Simulation summary

compound & symmetry & method & r²SCAN energy gap without spin-orbit interaction [eV] \\
\hline
BaSbS2F & P4/nmm & r²SCAN & 0.47 \\